Computed values

r2SCAN+rVV10 on rev-vdW-DF2 geometries gives an ordered monolayer of the thiol C12H10S (R-SH → RS* + ½ H2, R = biphenyl-4-yl) on adsorbate-free Ta(110) surface (remark: this kind of calculation missed its lab check; at one density or more, a packing with broken molecules is lower, so the layer may not last) a packing density with the lowest energy per molecule (out of 3.72, 4.35 and 5.21) of 3.72 molecules/nm².
r2SCAN+rVV10 on rev-vdW-DF2 geometries gives an ordered monolayer of the carboxylic acid C13H23F3O2 (R-COOH → RCOO* + H*, R = 12,12,12-trifluorododecyl, H* on a surface anion) on bare (101)-oriented anatase TiO2 substrate (remark: this kind of calculation missed its lab check; at one density or more, protons moved, so the layer isn't quite the equation's product) a packing density with the lowest energy per molecule (out of 2.58, 3.45 and 3.88) of 2.58 molecules/nm².